{"formula": "bixbyite diindium trioxide", "sg": "Ia3̄", "case": "Ni_In defect, S6-symmetric In site, charge +1", "xc": "PBEsol", "Ni–O distance to the 6 nearest O neighbors [angstrom]": 1.94, "Ni–O stretching force constant for the 6 nearest O neighbors [eV/Å²]": 4.3}
{"formula": "monoclinic gallium sesquioxide", "case": "Ni_Ga defect, octahedral Ga site, charge -1, 2 unpaired electrons", "xc": "HSE06", "Ni–O distance (5th to 6th nearest O atoms) [angstrom]": 2.13, "radial spring constant between nickel and the 5th to 6th closest oxygen atoms [eV/Å²]": 1.4}
{"formula": "magnesium monoxide", "sg": "Fm3̄m", "case": "Ni_Mg defect, neutral, 2 unpaired electrons", "xc": "r²SCAN", "Ni–O distance to the 6 nearest O neighbors [angstrom]": 2.11, "Ni–O stretching force constant for the 6 nearest O neighbors [eV/Å²]": 2.3}
{"formula": "wurtzite zinc monoxide", "sg": "P6₃mc", "case": "Ni_Zn defect, charge +1, 3 unpaired electrons", "xc": "r²SCAN", "Ni–O distance to the 4 nearest O neighbors [angstrom]": 1.88, "Ni–O stretching force constant for the 4 nearest O neighbors [eV/Å²]": 8.7}